Simulation summary

According to PBEsol, vacancy-mediated magnesium diffusion on the aluminum sublattice in theta-alumina (path: the lowest for long-range travel along one line, charge -4) (remark: a rival form or path lies close; the pair may not be bound; not checked against measurements) has a lowest principal value of the elastic dipole difference, saddle point minus orientation-averaged ground state (positive = expansive) of 0.7 eV, a middle eigenvalue of ΔP = P_saddle − ⟨P_ground state⟩, with ⟨ ⟩ the average over orientations (positive for lattice expansion) of 6.0 eV and a ΔP_max, largest principal elastic dipole of the transition state after subtracting the orientation-averaged ground-state dipole (positive for dilatation of the crystal) of 23.2 eV. At the HSE06 level, interstitial sodium diffusion in CuAu-I ordered In0.5Ga0.5As (an ordered alloy, path: the lowest for long-range travel within one plane, charge +1) (remark: a rival form or path lies close; not checked against measurements) shows a lowest principal value of the elastic dipole difference, saddle point minus orientation-averaged ground state (positive = expansive) of -3.1 eV, a middle eigenvalue of ΔP = P_saddle − ⟨P_ground state⟩, with ⟨ ⟩ the average over orientations (positive for lattice expansion) of 3.2 eV and a ΔP_max, largest principal elastic dipole of the transition state after subtracting the orientation-averaged ground-state dipole (positive for dilatation of the crystal) of 4.0 eV. According to DD-r2SCAN, interstitial aluminum diffusion in diamond (carbon) (path: the lowest for long-range travel, charge +1) (remark: the same calculation in r2SCAN missed its lab check) has a lowest principal value of the elastic dipole difference, saddle point minus orientation-averaged ground state (positive = expansive) of -29.1 eV, a middle eigenvalue of ΔP = P_saddle − ⟨P_ground state⟩, with ⟨ ⟩ the average over orientations (positive for lattice expansion) of 2.9 eV and a ΔP_max, largest principal elastic dipole of the transition state after subtracting the orientation-averaged ground-state dipole (positive for dilatation of the crystal) of 37.1 eV. According to PBEsol, vacancy-mediated aluminum diffusion on the nickel sublattice in MnP-type nickel monosilicide (Pnma, No. 62) (path: the lowest for long-range travel along one line) (remark: a rival form or path lies close; not checked against measurements) has a lowest principal value of the elastic dipole difference, saddle point minus orientation-averaged ground state (positive = expansive) of -0.8 eV, a middle eigenvalue of ΔP = P_saddle − ⟨P_ground state⟩, with ⟨ ⟩ the average over orientations (positive for lattice expansion) of 7.7 eV and a ΔP_max, largest principal elastic dipole of the transition state after subtracting the orientation-averaged ground-state dipole (positive for dilatation of the crystal) of 16.4 eV. According to PBEsol, In migration by the vacancy mechanism in MgO (Fm-3m) (path: the lowest for long-range travel, on Mg's site, paired with a vacancy of Mg, charge -1) (remark: a rival form or path lies close; not checked against measurements) has a lowest principal value of the elastic dipole difference, saddle point minus orientation-averaged ground state (positive = expansive) of -4.9 eV, a middle eigenvalue of ΔP = P_saddle − ⟨P_ground state⟩, with ⟨ ⟩ the average over orientations (positive for lattice expansion) of -1.6 eV and a ΔP_max, largest principal elastic dipole of the transition state after subtracting the orientation-averaged ground-state dipole (positive for dilatation of the crystal) of 14.7 eV. At the r2SCAN level, F migration by the interstitial mechanism in bixbyite In2O3 (Ia-3) (path: the lowest for long-range travel, charge -1) (remark: not checked against measurements) shows a lowest principal value of the elastic dipole difference, saddle point minus orientation-averaged ground state (positive = expansive) of -2.9 eV, a middle eigenvalue of ΔP = P_saddle − ⟨P_ground state⟩, with ⟨ ⟩ the average over orientations (positive for lattice expansion) of 0.8 eV and a ΔP_max, largest principal elastic dipole of the transition state after subtracting the orientation-averaged ground-state dipole (positive for dilatation of the crystal) of 6.7 eV. At the r2SCAN level, interstitial silicon diffusion in rutile germanium dioxide (path: the lowest for long-range travel along one line, charge +4) (remark: not checked against measurements) shows a lowest principal value of the elastic dipole difference, saddle point minus orientation-averaged ground state (positive = expansive) of -1.2 eV, a middle eigenvalue of ΔP = P_saddle − ⟨P_ground state⟩, with ⟨ ⟩ the average over orientations (positive for lattice expansion) of -1.2 eV and a ΔP_max, largest principal elastic dipole of the transition state after subtracting the orientation-averaged ground-state dipole (positive for dilatation of the crystal) of 0.8 eV. According to HSE06, interstitial fluorine diffusion in cubic yttrium oxide (path: the lowest for long-range travel, charge -1) (remark: a rival form or path lies close; not checked against measurements) has a lowest principal value of the elastic dipole difference, saddle point minus orientation-averaged ground state (positive = expansive) of -2.2 eV, a middle eigenvalue of ΔP = P_saddle − ⟨P_ground state⟩, with ⟨ ⟩ the average over orientations (positive for lattice expansion) of 2.3 eV and a ΔP_max, largest principal elastic dipole of the transition state after subtracting the orientation-averaged ground-state dipole (positive for dilatation of the crystal) of 7.3 eV. According to HSE06, Zn migration by the interstitial mechanism in wurtzite AlN (P63mc) (path: the lowest for long-range travel within one plane, charge +2) (remark: a rival form or path lies close; not checked against measurements) has a lowest principal value of the elastic dipole difference, saddle point minus orientation-averaged ground state (positive = expansive) of -0.2 eV, a middle eigenvalue of ΔP = P_saddle − ⟨P_ground state⟩, with ⟨ ⟩ the average over orientations (positive for lattice expansion) of 0.2 eV and a ΔP_max, largest principal elastic dipole of the transition state after subtracting the orientation-averaged ground-state dipole (positive for dilatation of the crystal) of 10.7 eV. According to r2SCAN, interstitial gold diffusion in zinc-blende Si0.5Ge0.5 (an ordered alloy, path: the lowest for long-range travel, charge -1) (remark: a rival form or path lies close; not checked against measurements) has a lowest principal value of the elastic dipole difference, saddle point minus orientation-averaged ground state (positive = expansive) of -10.9 eV, a middle eigenvalue of ΔP = P_saddle − ⟨P_ground state⟩, with ⟨ ⟩ the average over orientations (positive for lattice expansion) of 5.9 eV and a ΔP_max, largest principal elastic dipole of the transition state after subtracting the orientation-averaged ground-state dipole (positive for dilatation of the crystal) of 5.9 eV. According to RPBE, interstitial oxygen diffusion in silver (Fm-3m, No. 225) (path: the lowest for long-range travel) (remark: a doubtful electronic state; the same calculation in PBEsol missed its lab check) has a lowest principal value of the elastic dipole difference, saddle point minus orientation-averaged ground state (positive = expansive) of -2.9 eV, a middle eigenvalue of ΔP = P_saddle − ⟨P_ground state⟩, with ⟨ ⟩ the average over orientations (positive for lattice expansion) of 3.7 eV and a ΔP_max, largest principal elastic dipole of the transition state after subtracting the orientation-averaged ground-state dipole (positive for dilatation of the crystal) of 3.7 eV. According to PBEsol, vacancy-mediated phosphorus diffusion on the silicon sublattice in C54-titanium disilicide (path: the lowest for long-range travel along one line) (remark: a rival form or path lies close; not checked against measurements) has a lowest principal value of the elastic dipole difference, saddle point minus orientation-averaged ground state (positive = expansive) of -3.0 eV, a middle eigenvalue of ΔP = P_saddle − ⟨P_ground state⟩, with ⟨ ⟩ the average over orientations (positive for lattice expansion) of 2.1 eV and a ΔP_max, largest principal elastic dipole of the transition state after subtracting the orientation-averaged ground-state dipole (positive for dilatation of the crystal) of 5.8 eV. At the HSE06 level, H migration by the interstitial mechanism in rutile SnO2 (P42/mnm) (path: the lowest for long-range travel along one line, charge +1) (remark: not checked against measurements) shows a lowest principal value of the elastic dipole difference, saddle point minus orientation-averaged ground state (positive = expansive) of -4.6 eV, a middle eigenvalue of ΔP = P_saddle − ⟨P_ground state⟩, with ⟨ ⟩ the average over orientations (positive for lattice expansion) of -1.3 eV and a ΔP_max, largest principal elastic dipole of the transition state after subtracting the orientation-averaged ground-state dipole (positive for dilatation of the crystal) of 2.6 eV. At the PBEsol level, interstitial magnesium diffusion in cubic gallium phosphide (path: the lowest for long-range travel, charge +2) (remark: not checked against measurements) shows a lowest principal value of the elastic dipole difference, saddle point minus orientation-averaged ground state (positive = expansive) of -2.5 eV, a middle eigenvalue of ΔP = P_saddle − ⟨P_ground state⟩, with ⟨ ⟩ the average over orientations (positive for lattice expansion) of 3.5 eV and a ΔP_max, largest principal elastic dipole of the transition state after subtracting the orientation-averaged ground-state dipole (positive for dilatation of the crystal) of 3.5 eV. At the HSE06 level, Si migration by the interstitial mechanism in monoclinic ZrO2 (P21/c) (path: the lowest for long-range travel within one plane, charge +4) (remark: not checked against measurements) shows a lowest principal value of the elastic dipole difference, saddle point minus orientation-averaged ground state (positive = expansive) of -19.2 eV, a middle eigenvalue of ΔP = P_saddle − ⟨P_ground state⟩, with ⟨ ⟩ the average over orientations (positive for lattice expansion) of 3.7 eV and a ΔP_max, largest principal elastic dipole of the transition state after subtracting the orientation-averaged ground-state dipole (positive for dilatation of the crystal) of 17.5 eV. At the DD-r2SCAN level, interstitial ruthenium diffusion in germanium-I (path: the lowest for long-range travel, charge 0) (remark: the same calculation in r2SCAN missed its lab check) shows a lowest principal value of the elastic dipole difference, saddle point minus orientation-averaged ground state (positive = expansive) of 1.8 eV, a middle eigenvalue of ΔP = P_saddle − ⟨P_ground state⟩, with ⟨ ⟩ the average over orientations (positive for lattice expansion) of 2.9 eV and a ΔP_max, largest principal elastic dipole of the transition state after subtracting the orientation-averaged ground-state dipole (positive for dilatation of the crystal) of 5.8 eV. At the HSE06 level, interstitial arsenic diffusion in ferroelectric orthorhombic hafnium oxide (path: the lowest for long-range travel along one line, charge -1) (remark: a rival form or path lies close; not checked against measurements) shows a lowest principal value of the elastic dipole difference, saddle point minus orientation-averaged ground state (positive = expansive) of -18.3 eV, a middle eigenvalue of ΔP = P_saddle − ⟨P_ground state⟩, with ⟨ ⟩ the average over orientations (positive for lattice expansion) of -4.7 eV and a ΔP_max, largest principal elastic dipole of the transition state after subtracting the orientation-averaged ground-state dipole (positive for dilatation of the crystal) of 8.2 eV. According to PBEsol, interstitial magnesium diffusion in c-silicon (path: the lowest for long-range travel, charge +2) (remark: the same calculation in r2SCAN missed its lab check) has a lowest principal value of the elastic dipole difference, saddle point minus orientation-averaged ground state (positive = expansive) of -2.1 eV, a middle eigenvalue of ΔP = P_saddle − ⟨P_ground state⟩, with ⟨ ⟩ the average over orientations (positive for lattice expansion) of 4.8 eV and a ΔP_max, largest principal elastic dipole of the transition state after subtracting the orientation-averaged ground-state dipole (positive for dilatation of the crystal) of 4.8 eV. At the HSE06 level, interstitial palladium diffusion in 4H-silicon carbide (path: the lowest for long-range travel within one plane, charge 0) (remark: a rival form or path lies close; not checked against measurements) shows a lowest principal value of the elastic dipole difference, saddle point minus orientation-averaged ground state (positive = expansive) of -10.8 eV, a middle eigenvalue of ΔP = P_saddle − ⟨P_ground state⟩, with ⟨ ⟩ the average over orientations (positive for lattice expansion) of 7.3 eV and a ΔP_max, largest principal elastic dipole of the transition state after subtracting the orientation-averaged ground-state dipole (positive for dilatation of the crystal) of 15.5 eV. According to HSE06, interstitial arsenic diffusion in hafnon (hafnium silicate) (path: the lowest for long-range travel along one line, charge -1) (remark: a rival form or path lies close; not checked against measurements) has a lowest principal value of the elastic dipole difference, saddle point minus orientation-averaged ground state (positive = expansive) of -12.5 eV, a middle eigenvalue of ΔP = P_saddle − ⟨P_ground state⟩, with ⟨ ⟩ the average over orientations (positive for lattice expansion) of -3.6 eV and a ΔP_max, largest principal elastic dipole of the transition state after subtracting the orientation-averaged ground-state dipole (positive for dilatation of the crystal) of 13.3 eV. According to r2SCAN, vacancy-mediated zirconium diffusion on the titanium sublattice in rock-salt titanium nitride (Fm-3m, No. 225) (path: the lowest for long-range travel) (remark: not checked against measurements) has a lowest principal value of the elastic dipole difference, saddle point minus orientation-averaged ground state (positive = expansive) of -6.9 eV, a middle eigenvalue of ΔP = P_saddle − ⟨P_ground state⟩, with ⟨ ⟩ the average over orientations (positive for lattice expansion) of -2.5 eV and a ΔP_max, largest principal elastic dipole of the transition state after subtracting the orientation-averaged ground-state dipole (positive for dilatation of the crystal) of 31.1 eV. At the r2SCAN level, interstitial indium diffusion in wurtzite zinc oxide (path: the lowest for long-range travel within one plane, charge +3) (remark: depends on the cell's size; not checked against measurements) shows a lowest principal value of the elastic dipole difference, saddle point minus orientation-averaged ground state (positive = expansive) of -2.8 eV, a middle eigenvalue of ΔP = P_saddle − ⟨P_ground state⟩, with ⟨ ⟩ the average over orientations (positive for lattice expansion) of -0.7 eV and a ΔP_max, largest principal elastic dipole of the transition state after subtracting the orientation-averaged ground-state dipole (positive for dilatation of the crystal) of 3.0 eV. At the PBEsol level, F migration by the interstitial mechanism in cubic BAs (F-43m) (path: the lowest for long-range travel, charge -1) (remark: a rival form or path lies close; not checked against measurements) shows a lowest principal value of the elastic dipole difference, saddle point minus orientation-averaged ground state (positive = expansive) of -10.6 eV, a middle eigenvalue of ΔP = P_saddle − ⟨P_ground state⟩, with ⟨ ⟩ the average over orientations (positive for lattice expansion) of -0.3 eV and a ΔP_max, largest principal elastic dipole of the transition state after subtracting the orientation-averaged ground-state dipole (positive for dilatation of the crystal) of 18.0 eV. At the r2SCAN level, interstitial ruthenium diffusion in zinc-blende indium phosphide (path: the lowest for long-range travel, charge 0) (remark: a rival form or path lies close; this method missed its lab check) shows a lowest principal value of the elastic dipole difference, saddle point minus orientation-averaged ground state (positive = expansive) of -2.2 eV, a middle eigenvalue of ΔP = P_saddle − ⟨P_ground state⟩, with ⟨ ⟩ the average over orientations (positive for lattice expansion) of 0.3 eV and a ΔP_max, largest principal elastic dipole of the transition state after subtracting the orientation-averaged ground-state dipole (positive for dilatation of the crystal) of 4.4 eV. According to RPBE, B migration by the interstitial mechanism in rock-salt TiC (Fm-3m) (path: the lowest for long-range travel) (remark: not checked against measurements) has a lowest principal value of the elastic dipole difference, saddle point minus orientation-averaged ground state (positive = expansive) of -1.0 eV, a middle eigenvalue of ΔP = P_saddle − ⟨P_ground state⟩, with ⟨ ⟩ the average over orientations (positive for lattice expansion) of 1.0 eV and a ΔP_max, largest principal elastic dipole of the transition state after subtracting the orientation-averaged ground-state dipole (positive for dilatation of the crystal) of 16.6 eV. At the HSE06 level, interstitial arsenic diffusion in zircon (ZrSiO4) (path: the lowest for long-range travel along one line, charge -1) (remark: a rival form or path lies close; not checked against measurements) shows a lowest principal value of the elastic dipole difference, saddle point minus orientation-averaged ground state (positive = expansive) of -1.4 eV, a middle eigenvalue of ΔP = P_saddle − ⟨P_ground state⟩, with ⟨ ⟩ the average over orientations (positive for lattice expansion) of 2.0 eV and a ΔP_max, largest principal elastic dipole of the transition state after subtracting the orientation-averaged ground-state dipole (positive for dilatation of the crystal) of 9.3 eV. According to r2SCAN, interstitial nitrogen diffusion in ordered Hf0.5Zr0.5O2 (Pc, No. 7) (an ordered alloy, path: the lowest for long-range travel along one line, charge +3) (remark: a rival form or path lies close; not checked against measurements) has a lowest principal value of the elastic dipole difference, saddle point minus orientation-averaged ground state (positive = expansive) of -13.1 eV, a middle eigenvalue of ΔP = P_saddle − ⟨P_ground state⟩, with ⟨ ⟩ the average over orientations (positive for lattice expansion) of 1.3 eV and a ΔP_max, largest principal elastic dipole of the transition state after subtracting the orientation-averaged ground-state dipole (positive for dilatation of the crystal) of 11.2 eV. According to RPBE, O migration by the interstitial mechanism in Ta (Im-3m) (path: the lowest for long-range travel) (remark: the same calculation in PBEsol missed its lab check) has a lowest principal value of the elastic dipole difference, saddle point minus orientation-averaged ground state (positive = expansive) of 2.1 eV, a middle eigenvalue of ΔP = P_saddle − ⟨P_ground state⟩, with ⟨ ⟩ the average over orientations (positive for lattice expansion) of 4.4 eV and a ΔP_max, largest principal elastic dipole of the transition state after subtracting the orientation-averaged ground-state dipole (positive for dilatation of the crystal) of 4.4 eV. At the r2SCAN level, La migration by the interstitial mechanism in Si2N2O (Cmc21) (path: the lowest for long-range travel along one line, charge +3) (remark: not checked against measurements) shows a lowest principal value of the elastic dipole difference, saddle point minus orientation-averaged ground state (positive = expansive) of -9.8 eV, a middle eigenvalue of ΔP = P_saddle − ⟨P_ground state⟩, with ⟨ ⟩ the average over orientations (positive for lattice expansion) of -0.8 eV and a ΔP_max, largest principal elastic dipole of the transition state after subtracting the orientation-averaged ground-state dipole (positive for dilatation of the crystal) of 10.3 eV. At the PBEsol level, interstitial oxygen diffusion in fcc nickel (path: the lowest for long-range travel) (remark: a rival form or path lies close; the same calculation in RPBE missed its lab check) shows a lowest principal value of the elastic dipole difference, saddle point minus orientation-averaged ground state (positive = expansive) of -7.9 eV, a middle eigenvalue of ΔP = P_saddle − ⟨P_ground state⟩, with ⟨ ⟩ the average over orientations (positive for lattice expansion) of 3.5 eV and a ΔP_max, largest principal elastic dipole of the transition state after subtracting the orientation-averaged ground-state dipole (positive for dilatation of the crystal) of 3.5 eV. At the PBEsol level, Ge migration by the vacancy mechanism in Cu (Fm-3m) (path: the lowest for long-range travel, on Cu's site, paired with a vacancy of Cu) (remark: a rival form or path lies close; this method missed its lab check) shows a lowest principal value of the elastic dipole difference, saddle point minus orientation-averaged ground state (positive = expansive) of -0.6 eV, a middle eigenvalue of ΔP = P_saddle − ⟨P_ground state⟩, with ⟨ ⟩ the average over orientations (positive for lattice expansion) of 0.4 eV and a ΔP_max, largest principal elastic dipole of the transition state after subtracting the orientation-averaged ground-state dipole (positive for dilatation of the crystal) of 5.7 eV. At the PBEsol level, P migration by the vacancy mechanism in NiSi2 (Fm-3m) (path: the lowest for long-range travel, on Si's site, paired with a vacancy of Si) (remark: not checked against measurements) shows a lowest principal value of the elastic dipole difference, saddle point minus orientation-averaged ground state (positive = expansive) of 1.0 eV, a middle eigenvalue of ΔP = P_saddle − ⟨P_ground state⟩, with ⟨ ⟩ the average over orientations (positive for lattice expansion) of 1.7 eV and a ΔP_max, largest principal elastic dipole of the transition state after subtracting the orientation-averaged ground-state dipole (positive for dilatation of the crystal) of 4.4 eV.